crystal & space group & theory & cell volume per atom [A^3/atom] \\
\hline
Ba2CeBiO6 & R-3 & r2SCAN meta-GGA & 16.9 \\
Cu2GaAsSe4 & I-42m & r2SCAN meta-GGA & 23.1 \\